Calculated properties

Compound & Space group & System & Functional & Calculated VBM–CBM gap [eV] \\
\hline
Zr$_{3}$MgN & Pmmm & at 4 GPa & HSE06 & 0.00 \\
YSrBaAsO$_{6}$ & F$\bar{4}$3m & - & QSGW & 7.12 \\
CuLaY & Cmcm & - & HSE12 & 0.00 \\
ZnCoMn$_{2}$ & P4mm & at 10 GPa & HSE12s & 0.00 \\
SnCdCu$_{2}$Te$_{4}$ & I$\bar{4}$2m & - & LAK & 0.35 \\
Al$_{6}$GaBN$_{8}$ & F$\bar{4}$3m & at 6 GPa & PBE0 & 5.22 \\
TeSe2 & C2/m & +1% uniaxial strain along [001] & r²SCANh & 0.77 \\
ZrSrN$_{2}$ & R$\bar{3}$m & +2.4% biaxial strain in the (0001) plane & r²SCAN0 & 2.18 \\